[r2SCAN+rVV10 and r2SCAN] Mo2Te3Se in P3m1, #156 (remark: signs depend on the cell's orientation): piezoelectric stress coefficient (e15) = 0.02 C/m², piezoelectric stress coefficient (e22) = 0.03 C/m², piezoelectric stress coefficient (e31) = 0.03 C/m², piezoelectric stress coefficient (e33) = 0.19 C/m²
[DFT-r2SCAN] VPt in P4/mmm, at 300 K: median speed (heat carriers along the worst direction) = 2.3 km/s, median lifetime (heat carriers along the worst direction) = 30 ps
[DFT-r2SCAN] CoHC5O4 in C2/m, #12: net magnetic moment = 0.27 μB per atom
[DFT-r2SCAN] half-Heusler HfPdSn: mean on site force constant (Hf) = 167 N/m, mean on site force constant (Pd) = 167 N/m, mean on site force constant (Sn) = 158 N/m
[r2SCAN + SOC] Ba(ClO4)2 in Fddd, #70, conduction electrons: highest power factor over relaxation time (300 K) = 12 ×10¹⁰ W/(m K² s), highest power factor over relaxation time (600 K) = 23 ×10¹⁰ W/(m K² s), highest power factor over relaxation time (900 K) = 29 ×10¹⁰ W/(m K² s)
[DFT-PBEsol] ThFe4Al8 in I4/mmm: resistivity at 300 K = 37.0 μΩ cm
[HSE06 + SOC] BaTiGeO5 in C2/c, #15, holes: Seebeck coefficient at 300 K (doping 1e+18 per cm³) = 770 μV/K, Seebeck coefficient at 300 K (doping 1e+19 per cm³) = 571 μV/K, Seebeck coefficient at 300 K (doping 1e+20 per cm³) = 374 μV/K, Seebeck coefficient at 300 K (doping 1e+21 per cm³) = 183 μV/K
[r2SCAN + SOC] BiIrTe in P213, #198, conduction electrons (remark: The undoped crystal's own electrons and holes change the coefficient by 10 μV/K or more up to 10¹⁸ per cm³ at 600 K and up to 10¹⁹ at 900 K, and the second set's often at heavier doping and lower temperature too. Those values hang on the gap, and on giving electrons and holes the same relaxation time. r2SCAN usually makes a gap too narrow. HSE06 gives these bands a gap of 0.86 eV): Seebeck coefficient at 600 K (doping 1e+18 per cm³) = -361 μV/K, Seebeck coefficient at 600 K (doping 1e+19 per cm³) = -467 μV/K, Seebeck coefficient at 600 K (doping 1e+20 per cm³) = -286 μV/K, Seebeck coefficient at 600 K (doping 1e+21 per cm³) = -133 μV/K
[r2SCAN+rVV10] BaCaMgBi2 in Cmc21, #36, temperature: 300 K: frequency below which heat is carried (50%) = 36 cm-1, frequency below which heat is carried (90%) = 78 cm-1
[r2SCAN+rVV10 and r2SCAN] K2CuAs in Cmcm: electron Frohlich coupling = 1.34, electron polaron binding = 24 meV, electron polaron mass = 0.52 m_e, hole Frohlich coupling = 2.72, hole polaron binding = 50 meV, hole polaron mass = 3.4 m_e
[DFT-r2SCAN] Ba2YbIrO6 in Fm-3m, #225, temperature: 600 K: cubic forces at classical thermal displacements percent of harmonic = 21, four phonon percent of heat carrying phonons scattering = 26, tunnelling percent of conductivity = 11
[DFT-r2SCAN] Cu3Au-type Mn3Ge: mean linear thermal expansion (100 K) = 12.1 ppm/K, mean linear thermal expansion (200 K) = 18.2 ppm/K, mean linear thermal expansion (300 K) = 19.9 ppm/K, mean linear thermal expansion (400 K) = 21.0 ppm/K, mean linear thermal expansion (500 K) = 21.0 ppm/K, mean linear thermal expansion (700 K) = 22.0 ppm/K
[DFT-r2SCAN] In7GeIrO8 in F-43m, #216: elastic constant (C11) = 241 GPa, elastic constant (C12) = 80.7 GPa, elastic constant (C44) = 39.1 GPa
[DFT-r2SCAN] Nb7Ru6B8 in P6/m, #175: resistivity at 300 K (a) = 160 μΩ cm, resistivity at 300 K (c) = 38 μΩ cm
[DFT-r2SCAN] BaBiO2Cl in Cmcm, #63: mean on site force constant (Ba) = 96 N/m, mean on site force constant (Bi) = 263 N/m, mean on site force constant (O) = 149 N/m, mean on site force constant (Cl) = 27 N/m
[HSE06 + SOC] 1T-HfS2 in P-3m1: undoped carriers of each sign (900 K) = 3.1e+15 per cm³